Simulation summary

Calculations on NaWBr₆ (No. 15) with r2SCAN+U+rVV10 yield an electric field gradient V_zz at Na of 0.34 ×10²¹ V/m², a η_Q(Na) of 0.59, a magnitude of e²qQ/h at the Na site of 0.862 MHz, a highest Na NQR frequency of 0.455 MHz, an electric field gradient V_zz at W of 19.8 ×10²¹ V/m² and a η_Q(W) of 0.37.

With r2SCAN+rVV10, we obtain for CsGdMnSe₃ (No. 63) an electric field gradient V_zz at Cs of 5.31 ×10²¹ V/m², a η_Q(Cs) of 0.33, a magnitude of e²qQ/h at the Cs site of 0.441 MHz, a highest Cs NQR frequency of 0.093 MHz, an electric field gradient V_zz at Gd of 6.45 ×10²¹ V/m² and a η_Q(Gd) of 0.45.

With r2SCAN, we obtain for H-phase Ti₂AlN an electric field gradient V_zz at Ti of 1.20 ×10²¹ V/m², a η_Q(Ti) of 0.00, a magnitude of e²qQ/h at the Ti site of 7.15 MHz, a highest Ti NQR frequency of 1.53 MHz, an electric field gradient V_zz at Al of -4.05 ×10²¹ V/m² and a η_Q(Al) of 0.00.

Calculations on C12H12N2O8S (P-1) with r2SCAN+rVV10 yield an electric field gradient V_zz at S of -2.06 ×10²¹ V/m², a η_Q(S) of 0.68, a magnitude of e²qQ/h at the S site of 3.46 MHz and a highest S NQR frequency of 1.86 MHz.

With r2SCAN+rVV10, we obtain for C₁₄H₁₉ClO (No. 11) an electric field gradient V_zz at O of -18.0 ×10²¹ V/m², a η_Q(O) of 0.28, a magnitude of e²qQ/h at the O site of 11.2 MHz, a highest O NQR frequency of 3.30 MHz, an electric field gradient V_zz at Cl of 33.3 ×10²¹ V/m² and a η_Q(Cl) of 0.02.

Calculations on Tl2BaI4 (Cmmm) with r2SCAN+rVV10 yield an electric field gradient V_zz at Tl of 1.74 ×10²¹ V/m², a η_Q(Tl) of 0.51, an electric field gradient V_zz at Ba of 1.70 ×10²¹ V/m², a η_Q(Ba) of 0.83, a magnitude of e²qQ/h at the Ba site of 9.70 MHz and a highest Ba NQR frequency of 5.38 MHz.

With r2SCAN, we obtain for BaCaGe₄ (No. 71) an electric field gradient V_zz at Ba of 5.45 ×10²¹ V/m², a η_Q(Ba) of 0.07, a magnitude of e²qQ/h at the Ba site of 31.1 MHz, a highest Ba NQR frequency of 15.6 MHz, an electric field gradient V_zz at Ca of -1.69 ×10²¹ V/m² and a η_Q(Ca) of 0.85.

Calculations on RbK2GeSe3 (C2/m) with r2SCAN+rVV10 yield an electric field gradient V_zz at Rb of -4.65 ×10²¹ V/m², a η_Q(Rb) of 0.12, a magnitude of e²qQ/h at the Rb site of 15.0 MHz, a highest Rb NQR frequency of 7.52 MHz, an electric field gradient V_zz at Ge of -4.30 ×10²¹ V/m² and a η_Q(Ge) of 0.05.